Simulation summary

V_O with 2 N substituting for 2 adjacent O, near the amorphous HfO2/amorphous In2O3 interface, z = 1.3 Å into amorphous In2O3, with z = 0 at interface 1 / HISS (remark: one site in one model; a nearby site is lower; a lower state of another sort isn't counted; the same calculation in HSE06 missed its lab check) / (+4/+2) charge transition level above the VBM of amorphous In2O3: 1.68 eV